Computed values

HSE06 gives orthorhombic Ac₂MgS₄ (space group Pnma, orthorhombic) a calculated E_g^dir of 3.93 eV, a calculated E_g (with SOC) of 3.87 eV, a crystallographic density D_x of 4.69 g/cm³ and a formation energy ΔE_cp relative to the most competing phases of 51 meV per atom.
HSE06 gives monoclinic LuAc₂ScO₆ (space group P2₁/m, monoclinic) a calculated E_g^dir of 6.05 eV, a crystallographic density D_x of 8.75 g/cm³ and a formation energy ΔE_cp relative to the most competing phases of 12 meV per atom.